Compound  Case  Method  Result
gaseous SiF3(hmds)  name: (bis(trimethylsilyl)amino)trifluorosilane  ωB97M-V without VV10//ωB97X-D3(BJ)  permanent dipole moment (PDM) 3.01 D
gaseous NbH(CO)4  -  ωB97X-D3(BJ)  electric dipole magnitude 4.78 D
gaseous Ti(CH3)2CpCl  -  ωB97X-D3(BJ)  electric dipole magnitude 2.97 D
gaseous W(CH3O)3F3  -  ωB97X-D3(BJ)  electric dipole magnitude 3.92 D